Simulation summary

Within r2SCAN+rVV10, C12H12Cl2GaN (P21) is found to have a quadrupole coupling size (Ga) of 56.0 MHz and a highest NQR line (Ga) of 28.7 MHz. Within r2SCAN meta-GGA, NiPt3 (Pmmm) is found to have a plasma frequency of 6.50 eV, a rms Fermi velocity of 4.80 ×10⁵ m/s, a resistivity times mean free path of 6.46 ×10⁻¹⁶ Ω m², a lowest plasma frequency of 5.92 eV, a highest plasma frequency of 7.12 eV and a resistivity times mean free path along best axis of 5.67 ×10⁻¹⁶ Ω m². Within r2SCAN meta-GGA, Pt₃Cu₂Au (P3̄m1) is found to have a states at the Fermi level of 0.43 per eV per atom. Cs₄ScPu₃S₈ (R3̄m) was studied in r2SCAN+rVV10, where its nearest neighbours (Sc–S) equals 2.67 Å, its nearest neighbours (Pu–S) equals 2.79 Å and its nearest neighbours (Cs–S) equals 3.44 Å.